{"compound": "clean NiAl(110) surface", "system": "C atom (bonded to 3 H and C) of intact adsorbed BuSH, coverage 1.08 per nm²", "method": "r²SCAN+rVV10", "internuclear distance of the carbon-hydrogen bond [angstrom]": 1.09, "C–C bond length [angstrom]": 1.52, "vertical distance above the highest heavy atom of the adsorbate-free surface [angstrom]": 4.0}
{"compound": "clean (010) face of orthorhombic NiSi (Pnma, shortest axis b)", "system": "C atom (bonded to 3 H and N; one of 2 alike) of intact adsorbed SiMe3(NMe2), coverage 0.89 per nm²", "method": "r²SCAN+rVV10", "remark": "the thin slab distorts; the surface is metastable, as it has a lower form", "internuclear distance of the carbon-hydrogen bond [angstrom]": 1.09, "internuclear distance of the carbon-nitrogen bond [angstrom]": 1.49, "vertical distance above the highest heavy atom of the adsorbate-free surface [angstrom]": 2.4}